DFT results

r²SCAN run on Y2ScIn (space group Imm2) finished: states at the Fermi level per eV per atom of its element (Y 4d) = 1.01, states at the Fermi level per eV per atom of its element (Sc 3d) = 1.01, states at the Fermi level per eV per atom of its element (In 5s) = 0.009, states at the Fermi level per eV per atom of its element (In 5p) = 0.36
r²SCAN run on double perovskite Ba2YBiO6 finished: distance to the next valence band = 0.00 eV
r²SCAN run on Rb2(O2)F6 (space group P1) finished: nearest neighbours (O–O) = 1.16 Å, nearest neighbours (F–F) = 1.63 Å, nearest neighbours (O–F) = 1.68 Å, nearest neighbours (Rb–F) = 2.79 Å
r²SCAN run on Y2TaB6 (space group P6/mmm) finished: formation energy = -0.71 eV per atom
r²SCAN run on Li2CdSn (space group F-43m) finished: states at Fermi level with spin-orbit coupling = 0.05 per eV per atom
r²SCAN run on TlBi2O4Br (space group P4/mmm) finished: hole mass (in the ab plane) = 1.1 m_e, hole mass (along c) = 1.0 m_e
HSE run on Ag2HgSiTeS3 (space group Cm) finished: calculated least direct gap = 1.32 eV, calculated band gap with spin-orbit coupling = 1.09 eV, calculated least direct gap with spin-orbit coupling = 1.29 eV
r²SCAN run on LiPbClF2 (space group Cmcm) finished: mean Bader charge (Li) = 0.92 e, mean Bader charge (Pb) = 1.52 e, mean Bader charge (Cl) = -0.75 e, mean Bader charge (F) = -0.84 e
r²SCAN run on hexagonal lanthanum oxysulphide finished: bulk modulus = 104 GPa
r²SCAN+rVV10 run on Bi12PtCl12 (space group P1) finished: mean Bader basin volume (Bi) = 30.4 Å³, mean Bader basin volume (Pt) = 24.8 Å³, mean Bader basin volume (Cl) = 30.4 Å³
r²SCAN run on La6Au5Sn (space group Cmmm) finished: mean Bader basin volume (La) = 23.2 Å³, mean Bader basin volume (Au) = 31.4 Å³, mean Bader basin volume (Sn) = 33.9 Å³
r²SCAN run on CaZn3Ge2 (space group C2/m) finished: absorption of a small sphere in water (400 to 700 nm) = 8.9 μm²/μm³, absorption of a small sphere in water (700 to 1350 nm) = 3.9 μm²/μm³